Computed values

## amorphous SiO2 with a surface OH density of 4.1 nm⁻², band of the bend of OH bonded to Si (mixed with the Si-O stretch of OH bonded to Si; the 2nd highest in wavenumber of 3 such; one mode per cell) at the reacting site after the step O-H* + SiMe2(NMe2)2 → O-SiMe(NMe2)2* + CH4, supercell cross-section 1.5 nm²
rev-vdW-DF2 results
remark: not checked against measurements; one small patch, and a learned potential made the glass; the product may have lower forms
IR intensity per cell with the field normal to the surface: 8.4 km/mol